First-principles data

Calculations on orthorhombic Co1 O4 V1 (space group Cmmm, #65) with MACE-MPA-0 (machine-learned potential) (remark: without LO-TO splitting) yield a highest zone-center phonon of 620 cm-1.
With EAM (force field), we obtain for hexagonal close-packed tantalum (remark: doubtful: it relaxed to a cell whose proportions differ from the given one's by over 8%; without LO-TO splitting) a highest zone-center phonon of 127 cm-1.